First-principles data

When a shorted capacitor of wurtzite Al0.67Sc0.33N (0001) between Ta-ended TaC(111) electrodes (8 cation planes thick, ordered alloy with zigzag chains of the rarer cation, rock-salt TaC strained to fit the film, abrupt single-domain model, at the interface that the polarization points toward) is calculated with r²SCAN+rVV10 (remark: not checked against measurements), the 2D density of Sc(film)···Ta(electrode) close contacts is 10.9 per nm², the shortest distance from a film scandium atom to an electrode tantalum atom is 3.06 Å and the average Sc(film)–Ta(electrode) bond length is 3.06 Å. We ran r²SCAN+rVV10 on a short-circuited TaN(111)/Al0.75Sc0.25N(0001)/TaN(111) capacitor with a wurtzite film and Ta-terminated electrodes (8 cation planes thick, ordered alloy with zigzag chains of the rarer cation, rock-salt TaN strained to fit the film, abrupt single-domain model, at the interface that the polarization points toward) (remark: not checked against measurements; an electrode reconstructed) and found that its 2D density of Sc(film)···Ta(electrode) close contacts is 8.4 per nm², its shortest distance from a film scandium atom to an electrode tantalum atom is 3.19 Å and its average Sc(film)–Ta(electrode) bond length is 3.25 Å. When a shorted capacitor of wurtzite Al0.67Sc0.33N (0001) between Ta(110) electrodes (8 cation planes thick, ordered alloy with zigzag chains of the rarer cation, bcc Ta strained to fit the film, single domain, at the interface that the polarization points toward) is calculated with r²SCAN+rVV10 (remark: not checked against measurements; the electrode is strained by up to 5.2%; an interface reacted), the 2D density of Sc(film)···Ta(electrode) close contacts is 14.5 per nm², the shortest distance from a film scandium atom to an electrode tantalum atom is 3.04 Å and the average Sc(film)–Ta(electrode) bond length is 3.40 Å.